Calculated properties

Compound; Symmetry; System; Functional; Remark; Result
Ta4NbWP6; Imm2; -; r2SCAN meta-GGA; -; DOS near E_F (about ±0.4 eV) 0.227 states/eV per atom
Cr5 N4 Ta3; P4mm; Mo substituting for Cr (site 5 of 5), 20% Mo doping; r2SCAN meta-GGA; doubtful; "DOS near E_F (about ±0.4 eV) 0.295 states/eV per atom; degree of spin polarisation around E_F -12.08 %; cell spin magnetic moment 1.565 μ_B; largest atomic spin magnetic moment 2.494 μ_B"
C15 ZrCr2; Fd-3m; neutral Zr-on-Cr antisite, 24-atom supercell; WC; -; DOS near E_F (about ±0.4 eV) 0.932 states/eV per atom
HfMoGe; P31m; neutral Hf-on-Mo antisite, 27-atom cell; HSE06 hybrid DFT; -; DOS near E_F (about ±0.4 eV) 0.570 states/eV per atom
Au2 Mg1 Y1; P6_3/mmc; Cd substituting for Mg, on 1 of 8 sublattice sites; mBEEF; -; DOS near E_F (about ±0.4 eV) 0.497 states/eV per atom
Cd1 Ge2 Y2; P4/mbm; Ga substituting for Ge, on 1 of 12 sublattice sites; optPBE-vdW; -; DOS near E_F (about ±0.4 eV) 0.358 states/eV per atom
ordered Hf0.6Ti0.4N; I4/mmm; Sn substituting for Hf (site 2 of 2), on 1 of 15 sublattice sites; HSE06 hybrid DFT; -; DOS near E_F (about ±0.4 eV) 0.299 states/eV per atom
Au1 Ta2; I4/mcm; -; r2SCAN meta-GGA; -; DOS near E_F (about ±0.4 eV) 0.752 states/eV per atom
Al1 As1 Ga3 N3; Pm; In substituting for Ga (site 4 of 6), on 1 of 12 sublattice sites; r2SCAN meta-GGA; -; DOS near E_F (about ±0.4 eV) 0.043 states/eV per atom
Ti2Ir13Rh; Cm; close pair; DFT (PBEsol); -; "DOS near E_F (about ±0.4 eV) 0.757 states/eV per atom; binding energy E_b of the defect pair (negative for attraction) 0.011 eV"
Al2 Cu2 Pt1 Rh1 Ti2; P-4m2; -; r2SCAN+SOC; -; DOS near E_F (about ±0.4 eV) 0.519 states/eV per atom
ordered Sc2Te0.5Se0.5; P2_1/m; Mo substituting for Sc (11-fold site), on 1 of 16 sublattice sites; BEEF-vdW; -; DOS near E_F (about ±0.4 eV) 0.918 states/eV per atom
Al4 Ge2 Mg2 Rh1; C2/m; -; HSE06 hybrid DFT; -; DOS near E_F (about ±0.4 eV) 0.177 states/eV per atom
orthorhombic MnAl6; -; Ge substituting for Mn, on 1 of 6 sublattice sites; r2SCAN meta-GGA; -; DOS near E_F (about ±0.4 eV) 0.351 states/eV per atom
Al2 Nb1 Ti1; P4/mmm; neutral Ti-on-Al antisite, 32-atom supercell; HSEsol; -; DOS near E_F (about ±0.4 eV) 0.474 states/eV per atom
ZrNi2Si2; I4/mmm; Au substituting for Si, 1 in 10; r2SCAN meta-GGA; -; DOS near E_F (about ±0.4 eV) 0.618 states/eV per atom